DFT results

Calculations on a two-dimensional crystal of Bi<sub>2</sub>Sb<sub>2</sub>SeTe<sub>5</sub> with SCAN yield an ionisation energy of 5.32 eV.